DFT-r2SCAN run on M-terbium orthotantalate finished: modulus of elasticity in shear = 77.6 GPa, Young's modulus of elasticity = 202 GPa, Poisson coefficient = 0.30, crystal density = 9.04 g cm⁻³, bulk modulus = 164 GPa, universal elastic anisotropy index = 0.29
DFT-r2SCAN run on kagome Sn6V6Lu finished: modulus of elasticity in shear = 87.2 GPa, Young's modulus of elasticity = 214 GPa, Poisson coefficient = 0.23, crystal density = 8.35 g cm⁻³, bulk modulus = 130 GPa, universal elastic anisotropy index = 0.06